{"compound": "ALD surface step SiH4* + F* → SiH3* + HF* on Ir(211) with 12.8 nm⁻² of preadsorbed F", "system": "cell cross-section 1.09 nm^2", "method": "optB88-vdW//rev-vdW-DF2", "remark": "the same calculation in rev-vdW-DF2 missed its lab check on clean surfaces' barriers; the layer rearranges into a higher form than its reference, and a lower one may exist; an adsorbed state may be short-lived; a pose with a barely broken bond is lower; the products may have a lower form, or attract", "reverse barrier referenced to the products adsorbed separately [eV]": 1.80}
{"compound": "H elimination from adsorbed Ru(C6H6)(chd), giving Ru(cyclo[CCHCHCHCHCH])(chd)* and H*, on Ru(0001) at a CO precoverage of 7.5 nm⁻²", "system": "1.59 nm² cell, chd: 1,3-cyclohexadiene", "method": "RPBE//rev-vdW-DF2", "remark": "an adsorbate's ring lies on the surface, and has nearly left its metal", "reverse barrier referenced to the products adsorbed separately [eV]": 1.03}